First-principles data

At the r2SCAN+rVV10 level, a neutral Sn atom on Ga's site in clean GaAs(111)A-(2×2) surface (1.66 nm² slab cell) (remark: this method missed its lab check) shows a segregation energy E(top atomic layer) − E(atomic layer 5) of -0.63 eV and a segregation energy from the fifth to the third atomic layer (negative if favorable) of -0.20 eV.

At the RPBE//r2SCAN+rVV10 level, a neutral Ca atom on Ga's site in unpassivated clean GaN(11-20) surface (1.14 nm² slab cell) (remark: r2SCAN+rVV10 missed its lab check; includes a rearrangement of the surface) shows a segregation energy E(top atomic layer) − E(atomic layer 5) of -2.35 eV.